Simulation summary

Within harmonic transition-state theory on optB88-vdW//rev-vdW-DF2, the ε-TaN(10-11) surface reaction Ta(NH)F5(ad) + H(ad) → Ta(NH)F4(ad) + HF(ad) (N termination) (remark: the same calculation in rev-vdW-DF2 missed its lab check on barriers; freeing the products takes more than this barrier; the barrier may be far too high, as the path may not begin at the reactant's lowest pose; only an estimate, as no saddle converged; a reactant or product has no intact minimum) is found to have a log10(kf/s⁻¹) at 200 °C, per site at unit coverages of -2.9, a log10(kf/s⁻¹) at 300 °C, per site at unit coverages of -0.2 and a log10(kf/s⁻¹) at 400 °C, per site at unit coverages of 1.7.
Within RPBE-D3//r2SCAN+rVV10, NbCl5 adsorbed on single-layer MoS2 without a substrate (coverage 0.72 per nm², intact) (remark: not checked against measurements) is found to have an energy of adsorption, negative when adsorption is favorable of -0.53 eV.
the reactant complex for gas-phase oxidative addition of SiH2Cl2 to RhCl(CO)2 to give Rh(SiH2Cl)Cl2(CO)2 (singlet) was studied in r2SCAN-D4//ωB97X-D3(BJ) (remark: not checked against measurements), where its H_rel (298 K, separated reactants as zero) equals -77.6 kJ/mol.
Within r2SCAN meta-GGA, interstitial H in a non-crystalline In-Ga-Zn mixed oxide (In:Ga:Zn = 10:1:1 by moles of metal) (charge -1, with H bonded to In at 1.84 Å, In at 1.90 Å, and 2.52 Å from the nearest O) (remark: a learned potential made the glass; this method's wavenumbers just missed their lab check) is found to have a largest harmonic wavenumber of the hydrogen vibrations of 1698 cm-1 and a Bader atomic charge of H of -0.45 e.